HSE gives monoclinic AgCNS (uniaxially strained by +1.5% along [100]) a calculated Eg^dir of 3.828 eV.
PET-OMat-S (machine-learned potential) predicts that orthorhombic Ti₄Ga₃Al [Pmm2, orthorhombic] (remark: without LO-TO splitting) has a maximum zone-center phonon frequency (no LO-TO splitting) of 384 cm-1.